First-principles data

| Formula | Symmetry | Theory | Atomic volume [Å^3/atom] |
|---|---|---|---|
| Mg2Cd4SeSTe4 | C2 | DFT (PBEsol) | 28 |
| Ta4SiC2Sb | P-6m2 | DFT (PBEsol) | 14 |
| intermetallic MgHg<sub>3</sub>RhNi | C2/m | r2SCAN meta-GGA | 20 |
| Ba2HfTiRh2As4 | C222 | mBEEF | 23 |